Calculated properties

monoclinic HfO2, Si(Hf)-W(Hf) complex, spin-polarized, total moment 2 μB at charge state 0 and 1 μB at charge state -1, not the lowest-energy structure but a metastable one at charge state -1 by HISS (remark: such values missed their lab check) → optical ionization energy (vertical) for electron detrapping from charge -1 1.86 eV
beta-Ga2O3 (space group C2/m, #12), Se(O) defect, on O bonded to 4 Ga at 2.01 Å on average, magnetization 1 μB per cell at charge +5 and 0 μB per cell at charge +4 by hybrid DFT (HSE06) (remark: it has rearranged away from the named sites; one charge is never the lowest (negative U); an unsure charge correction; the host also self-traps holes; such energies were too low in their lab check) → E_abs for hole photoemission to the valence band from q = +5 (vertical) 2.03 eV
anatase (TiO2), Mg(Ti) defect, total magnetic moment 1 μB for q = -1 and 0 μB for q = -2 by DFT (r2SCAN) (remark: one charge is never the lowest (negative U); the host also self-traps holes; such energies were too low in their lab check) → E_abs for hole photoemission to the valence band from q = -1 (vertical) 1.49 eV
ordered Hf0.5Zr0.5O2 (space group Pc, #7), Ta(Hf) defect, total magnetic moment 1 μB for q = -2 and 0 μB for q = -3 by hybrid DFT (HSE06) (remark: one charge is never the lowest (negative U); such energies were too low in their lab check) → optical ionization energy (vertical) for electron detrapping from charge -3 1.68 eV